Calculated properties

the study of a defect (r2SCAN, against HSE06's band edges, with one trapped carrier's self-interaction removed) run on Ag3In2(PO4)3 (space group Ia-3d), nitrogen at the oxygen position (NO) finished: ΔH_f of the defect at E_F = E_VBM + E_g/2 in its most favorable growth limit = 4.21 eV
the study of a defect (r2SCAN+rVV10, against HSE06's band edges) run on Mg2Sn2As3P (space group C2), germanium at the arsenic position (GeAs) finished: ΔH_f of the defect at E_F = E_VBM + E_g/2 in its most favorable growth limit = 1.38 eV
the study of a defect (r2SCAN+rVV10, against HSE06's band edges) run on ZnAl2SnAs4 (space group I-4), interstitial hydrogen (H(i)) finished: ΔH_f of the defect at E_F = E_VBM + E_g/2 in its most favorable growth limit = 1.72 eV
the study of a defect (r2SCAN, against HSE06's band edges, with one trapped carrier's self-interaction removed) run on BaSb2O6 (space group P-31m), interstitial hydrogen (H(i)) finished: ΔH_f of the defect at E_F = E_VBM + E_g/2 in its most favorable growth limit = 0.06 eV
the study of a defect (r2SCAN, against HSE06's band edges) run on CuGeSiP3 (space group Cm), interstitial hydrogen (H(i)) finished: ΔH_f of the defect at E_F = E_VBM + E_g/2 in its most favorable growth limit = 1.69 eV
the study of a defect (r2SCAN, against HSE06's band edges) run on CuAlTe2 (space group Pna21), interstitial hydrogen (H(i)) finished: ΔH_f of the defect at E_F = E_VBM + E_g/2 in its most favorable growth limit = 1.28 eV
the study of a defect (r2SCAN, against HSE06's band edges) run on CdZnSiO4 (space group Pnma), Co on Zn's site finished: ΔH_f of the defect at E_F = E_VBM + E_g/2 in its most favorable growth limit = 0.06 eV
the study of a defect (r2SCAN, against HSE06's band edges) run on Sc2GaAlTe6 (space group P21/m), interstitial hydrogen (H(i)) finished: ΔH_f of the defect at E_F = E_VBM + E_g/2 in its most favorable growth limit = 1.57 eV
the study of a defect (r2SCAN+rVV10, against HSE06's band edges) run on Ag3InSb2S6 (space group R3), palladium at the silver position (PdAg) finished: ΔH_f of the defect at E_F = E_VBM + E_g/2 in its most favorable growth limit = 0.66 eV
the study of a defect (r2SCAN+rVV10, against HSE06's band edges) run on LiSiB6 (space group Cmce), interstitial hydrogen (H(i)) finished: ΔH_f of the defect at E_F = E_VBM + E_g/2 in its most favorable growth limit = 1.82 eV
the study of a defect (r2SCAN+rVV10, against HSE06's band edges) run on Ba5Si4O8Cl10 (space group P-3m1), oxygen-site vacancy (VO) finished: ΔH_f of the defect at E_F = E_VBM + E_g/2 in its most favorable growth limit = 1.07 eV
the study of a defect (r2SCAN, against HSE06's band edges) run on Be4Si3BC3N (space group P3m1), interstitial hydrogen (H(i)) finished: ΔH_f of the defect at E_F = E_VBM + E_g/2 in its most favorable growth limit = 2.32 eV
the study of a defect (r2SCAN+rVV10, against HSE06's band edges) run on Se6S (space group C2), interstitial H finished: ΔH_f of the defect at E_F = E_VBM + E_g/2 in its most favorable growth limit = 1.26 eV
the study of a defect (r2SCAN+rVV10, against HSE06's band edges) run on ordered Mg0.25Cd0.75Se (space group P-43m), interstitial hydrogen (H(i)) finished: ΔH_f of the defect at E_F = E_VBM + E_g/2 in its most favorable growth limit = 1.58 eV
the study of a defect (r2SCAN, against HSE06's band edges) run on PbLa2S4 (space group I-42d), interstitial hydrogen (H(i)) finished: ΔH_f of the defect at E_F = E_VBM + E_g/2 in its most favorable growth limit = 1.40 eV, H⁺ interstitial formation energy at the valence band edge = 0.01 eV
the study of a defect (r2SCAN, against HSE06's band edges, with one trapped carrier's self-interaction removed) run on SrMgSbI (space group P3m1), Rb on Sr's site finished: ΔH_f of the defect at E_F = E_VBM + E_g/2 in its most favorable growth limit = 0.47 eV